Computed values

Within LC-ωPBE-D3(BJ)/SMD//B3LYP-D4, the aqueous cleavage of the Ti-O bond of Ti(OH)3-OTi(OH)3 (a cluster model of TiO2) by two HF (3 further explicit waters, etchant at 1 mol/L, its parts already together, an alternative to the lowest path found, a path on which the metal first binds the new group) (remark: this method missed its lab check; the metal has fewer neighbors than in many solids, so may react far more easily than its film; the metal may hold too few waters; ωB97M-V's barriers on metals are below measured ones; forms with a further bridge, which can be much lower, were left out) is found to have a Gibbs free energy barrier at 25 °C (largest rise from the reactants or any preceding minimum) of 31.8 kJ/mol.